Calculations on Co2 Zn3 (space group I4/mmm, no. 139) with optB86b-vdW (remark: the magnetic order is undecided) yield a largest local moment of 0.07 Bohr magnetons, a volume magnetization μ$_{0M}$ of 0.00 T, a magnitude of the spin polarisation of the Fermi-level density of states of 0.00 % and an E(lowest non-FM order) − E(FM) of 0.0 meV per magnetic atom.